First-principles data

GaAlP2 (Pmc21) | r²SCAN+D3(BJ) (remark: doubtful: it includes the strain energy of another functional's geometry) | formation energy -0.6 eV/atom